Compound & Space group & Method & Result \\
\hline
BaSn2P2 & R-3m & the study of doping limits (r2SCAN+rVV10, against HSE06's band edges) & n-type doping limit below the conduction band minimum 0.39 eV; p-type doping limit above the VBM -0.51 eV \\
Zn2SeS & P-4m2 & the study of doping limits (r2SCAN+rVV10, against HSE06's band edges) & n-type doping limit below the conduction band minimum 0.05 eV; p-type doping limit above the VBM -0.45 eV \\
Zn2Sn2AsP3 & C2 & the study of doping limits (r2SCAN, against HSE06's band edges) & n-type doping limit below the conduction band minimum 0.11 eV; p-type doping limit above the VBM -0.06 eV \\
In4Sb3P & Pmm2 & the study of doping limits (r2SCAN+rVV10, against HSE06's band edges) & n-type doping limit below the conduction band minimum -0.82 eV; p-type doping limit above the VBM -0.60 eV; lower of the n-type and p-type doping limits -0.82 eV \\
chalcopyrite CuGaTe2 & I-42d & the study of doping limits (r2SCAN+rVV10, against HSE06's band edges) & n-type doping limit below the conduction band minimum 0.766 eV; p-type doping limit above the VBM -0.42 eV \\
Ag2HgSnS4 & I-42m & the study of doping limits (r2SCAN, against HSE06's band edges) & n-type doping limit below the conduction band minimum -0.13 eV; p-type doping limit above the VBM 0.32 eV \\
Hg2CdSe2S & Cmc21 & the study of doping limits (r2SCAN+rVV10, against HSE06's band edges) & n-type doping limit below the conduction band minimum -0.77 eV; p-type doping limit above the VBM 0.03 eV \\
chalcopyrite LiAlTe2 & - & the study of doping limits (r2SCAN, against HSE06's band edges) & n-type doping limit below the conduction band minimum 0.86 eV; p-type doping limit above the VBM 0.29 eV; larger of the n-type and p-type doping limits 0.86 eV \\
Hg2CdS3 & Cc & the study of doping limits (r2SCAN+rVV10, against HSE06's band edges) & n-type doping limit below the conduction band minimum -0.71 eV; p-type doping limit above the VBM 0.17 eV \\
Ba2Ca2Bi3 & C2/m & the study of doping limits (r2SCAN+rVV10, against HSE06's band edges) & n-type doping limit below the conduction band minimum -0.43 eV; p-type doping limit above the VBM 0.27 eV; larger of the n-type and p-type doping limits 0.27 eV \\
Al2SnTe & I-42d & the study of doping limits (r2SCAN, against HSE06's band edges) & n-type doping limit below the conduction band minimum 0.40 eV; p-type doping limit above the VBM 0.26 eV; lower of the n-type and p-type doping limits 0.26 eV \\
Ag2ZnSnS4 & I-42m & the study of doping limits (r2SCAN, against HSE06's band edges) & n-type doping limit below the conduction band minimum 0.22 eV; p-type doping limit above the VBM 0.07 eV; larger of the n-type and p-type doping limits 0.22 eV \\
Cu2InGaO4 & P-3m1 & the study of doping limits (r2SCAN, against HSE06's band edges) & n-type doping limit below the conduction band minimum 0.77 eV; p-type doping limit above the VBM -0.45 eV; lower of the n-type and p-type doping limits -0.45 eV \\
Cu2CdGeTe3Se & Cm & the study of doping limits (r2SCAN+rVV10, against HSE06's band edges) & n-type doping limit below the conduction band minimum 0.20 eV; p-type doping limit above the VBM -0.16 eV \\
Sr2GaBr & P21/m & the study of doping limits (r2SCAN+rVV10, against HSE06's band edges) & n-type doping limit below the conduction band minimum -0.29 eV; p-type doping limit above the VBM -1.24 eV; larger of the n-type and p-type doping limits -0.29 eV \\
beta-SiB3 & - & the study of doping limits (r2SCAN, against HSE06's band edges) & n-type doping limit below the conduction band minimum -0.41 eV; p-type doping limit above the VBM -0.09 eV \\
Mg3ZnSe4 & P-43m & the study of doping limits (r2SCAN, against HSE06's band edges) & n-type doping limit below the conduction band minimum -0.20 eV \\
RbYZnTe3 & Cmcm & the study of doping limits (r2SCAN, against HSE06's band edges) & n-type doping limit below the conduction band minimum 0.38 eV \\
Ca3VN3 & Cmcm & the study of doping limits (r2SCAN, against HSE06's band edges) & n-type doping limit below the conduction band minimum -0.52 eV; p-type doping limit above the VBM -0.08 eV \\
MgGa2Se4 & R-3m & the study of doping limits (r2SCAN+rVV10, against HSE06's band edges) & n-type doping limit below the conduction band minimum 0.031 eV; p-type doping limit above the VBM 0.24 eV \\
InSbTe3 & R3m & the study of doping limits (r2SCAN+rVV10, against HSE06's band edges) & n-type doping limit below the conduction band minimum -0.14 eV; p-type doping limit above the VBM -0.28 eV; larger of the n-type and p-type doping limits -0.14 eV \\
GaAlN2 & P3m1 & the study of doping limits (r2SCAN, against HSE06's band edges) & n-type doping limit below the conduction band minimum -0.45 eV; p-type doping limit above the VBM 0.31 eV; larger of the n-type and p-type doping limits 0.31 eV \\
CuAlTeSe & Cc & the study of doping limits (r2SCAN, against HSE06's band edges) & n-type doping limit below the conduction band minimum 1.19 eV; p-type doping limit above the VBM -0.12 eV \\
orthorhombic SrBi2Ta2O9 & Cmc21 & the study of doping limits (r2SCAN, against HSE06's band edges) & n-type doping limit below the conduction band minimum 0.63 eV; p-type doping limit above the VBM 1.39 eV \\